(0 1 0) orthorhombic intermetallic TaW$_{2}$Mo surface (Immm, orthorhombic), 8.9 Å slab by r²SCAN+SOC => density of states N(E) averaged over approximately E$_{F}$ ± 0.2 eV 0.608 states/eV per atom
hexagonal AlB$_{2}$ (aluminium diboride) (P6/mmm, hexagonal), (11$\bar{2}$0)-oriented surface, 9.0 Å slab by WC => density of states N(E) averaged over approximately E$_{F}$ ± 0.2 eV 0.207 states/eV per atom
(1 0 0) monoclinic intermetallic Ta$_{6}$Nb surface (C2/m, monoclinic), 5.1 Å slab by BEEF-vdW => density of states N(E) averaged over approximately E$_{F}$ ± 0.2 eV 1.197 states/eV per atom
MnAl2Ge (Cmcm), (001) surface, 7.9 Å film by DFT (LDA) => density of states N(E) averaged over approximately E$_{F}$ ± 0.2 eV 0.442 states/eV per atom, spin polarisation near the Fermi level -47.26 %, maximum site-projected spin moment 0.523 Bohr magnetons
(10$\bar{1}$0) rhombohedral La$_{2}$AsTe surface (R$\bar{3}$m, rhombohedral), 11.4 Å slab by DFT-PBEsol => density of states N(E) averaged over approximately E$_{F}$ ± 0.2 eV 0.537 states/eV per atom
tetragonal intermetallic ScTi$_{4}$In$_{5}$ (P4/mmm, tetragonal) by r²SCAN+D3(BJ) (remark: doubtful) => density of states N(E) averaged over approximately E$_{F}$ ± 0.2 eV 0.675 states/eV per atom, spin polarisation near the Fermi level -10.54 %, maximum site-projected spin moment 0.519 Bohr magnetons
(1 0 0) monoclinic intermetallic Pt$_{2}$NiCu$_{3}$ surface (C2/m, monoclinic), 11.7 Å slab by r²SCAN+rVV10 (remark: doubtful: the average over energy may be far from the value at the Fermi level itself, and can even change the other way) => density of states N(E) averaged over approximately E$_{F}$ ± 0.2 eV 0.633 states/eV per atom
(1 0 0) orthorhombic HfNb$_{3}$CN$_{2}$ surface (Imm2, orthorhombic), 11.0 Å slab by r²SCAN+rVV10 => density of states N(E) averaged over approximately E$_{F}$ ± 0.2 eV 0.466 states/eV per atom